First-principles data

formula	symmetry	system	theory	remark	result
C	Fd-3m	Bi on C's site, neutral, 1 unpaired electron	HSE06 hybrid DFT	from a small supercell, whose images affect the defect strongly	on-site force constant of Bi (softest direction) 52.7 eV/Å²; on-site force constant of Bi (intermediate direction) 56.6 eV/Å²; on-site force constant of Bi (stiffest direction) 56.6 eV/Å²
InAs	-	Bi_{As} defect, electrically neutral	HSE06 hybrid DFT	-	on-site force constant of Bi (in any direction) 9.3 eV/Å²
wurtzite GaN	P63mc	Bi on Ga's site, charge +2	HSE06 hybrid DFT	from a small supercell, whose images affect the defect strongly	on-site force constant of Bi (softest direction) 27.5 eV/Å²; on-site force constant of Bi (intermediate direction) 29.9 eV/Å²; on-site force constant of Bi (stiffest direction) 29.9 eV/Å²